DFT results

Compound  Space group  System  Functional  Remark  Result
monoclinic In5Ga2P3Sb4  Cm  -  DFT-r2SCAN  -  lattice constant a 7.535 Å; lattice constant b 4.350 Å; lattice constant c 25.25 Å
InAl4PAs4  Cm  (010) surface, 8.1 Å film  DFT-PBEsol  -  surface energy 0.76 J/m2
rhombohedral SrIrCuZn  R3m  neutral Sr vacancy (V_{Sr}), 32-site supercell, all Δμ = 0 relative to the elemental phases  DFT-HSE06  doubtful: it includes the strain energy of another functional's geometry  defect formation energy 3.09 eV
tetragonal Lu2MoO6(101) slab  I-42m  7.7 Å thick film  DFT-HSE06  -  theoretical smallest direct gap 5.195 eV